{"compound": "Al-Ti compound Al3Ti", "space_group": "I4/mmm", "system": "randomly located nitrogen interstitial defects (N_i), tetragonal D022, 6.2 defects for every 100 host lattice sites", "method": "PBEsol", "typical N–N NN distance [Å]": 3.06, "typical separation of N from its nearest Ti neighbour [Å]": 2.01, "typical separation of N from its nearest Al neighbour [Å]": 1.97, "typical Ti–Ti NN distance [Å]": 3.79, "typical separation of Ti from its nearest Al neighbour [Å]": 2.69, "typical Al–Al NN distance [Å]": 2.72}